First-principles data

RPBE//r2SCAN+rVV10 run on HBr-treated amorphous InGaZnO4 (bare before treatment, 7.7 HBr/nm² adsorbed), removal of one surface atom as InBr3(g), surface unit cell of 1.16 nm² (remark: not checked against measurements; a rebuilt layer, which a real surface needn't reach; an upper bound; one patch of a glass that a learned potential made) finished: ΔE_removal at the most favorable site found, with any ligands drawn from the surface = 0.63 eV
r2SCAN + Boltzmann transport with a constant mean free path run on Li5Sn2 (space group R-3m), after r2SCAN structural relaxation (remark: this method missed its lab check) finished: apparent Hall density at T = 295 K based on the magnitude of the average R_H = 2.32 ×10²² cm⁻³, μ_H/λ at 295 K (mean free path λ in nm) = 1.08 cm²/(V s)
LAK ΔSCF on r2SCAN geometries run on (010)-oriented monoclinic ZrO2 between two (001)-oriented TiN electrodes, O atom (bonded to 2 Zr at 1.96 to 2.24 Å and 1 Ti at 1.98 Å; 2.0 Å into the monoclinic ZrO2(010) from the electrode's outer plane) in a stack (remark: atoms' shifts narrowly missed their lab check; one small model of the interface; the stack has a lower, rebuilt form; the stack's own moments are left out; the oxide's binding energies are probably too high) finished: O 1s core-level binding energy referenced to E_F and calibrated against one experimental peak = 530.46 eV
HSE06 ΔSCF on r2SCAN geometries run on diamond cubic Si, defect pair of a substitutional sulfur dopant and a substitutional antimony dopant (S_Si–Sb_Si), charge +1, atom: Sb with 3 Si at 2.55 Å and 1 S at 3.23 Å, part of the defect (remark: such values missed their lab check, which had only other elements; one k-point can split like atoms by about 0.3 eV) finished: Sb 3d core-level shift with respect to Sb_Si in the +1 charge state = -0.97 eV